{"compound": "Cu(111) under a methylated silica monolayer that faces it with 4 hydroxyl groups per Si8O12 cell", "system": "low-k dielectric model", "method": "r2SCAN+rVV10", "remark": "an idealized interface", "shortest Cu-H distance [Å]": 2.43, "shortest Cu-O distance [Å]": 2.27, "shortest Cu-Si distance [Å]": 3.72, "work function including the monolayer's own dipole [eV]": 3.41, "Bader charge of the monolayer per cell [e]": -0.17}